| Crystal | Symmetry | Theory | Result |
|---|---|---|---|
| V2RuGa | Immm | r2SCAN | mean Bader basin volume (V) 11.1 Å³; mean Bader basin volume (Ru) 18.1 Å³; mean Bader basin volume (Ga) 13.5 Å³ |
| Rh5IrPt4 | P4/mmm | r2SCAN | sizes of spin moments (with spin-orbit coupling, Rh) 0.00 μB; sizes of spin moments (with spin-orbit coupling, Pt) 0.00 μB; net spin moment (with spin-orbit coupling) 0.00 μB per formula unit |
| BHfInZr2 | #123 | r2SCAN | states at the Fermi level 0.51 per eV per atom |
| Co2Ge2Tb | #139 | r2SCAN | mean Bader basin volume (Tb) 16.5 Å³; mean Bader basin volume (Co) 13.6 Å³; mean Bader basin volume (Ge) 17.7 Å³ |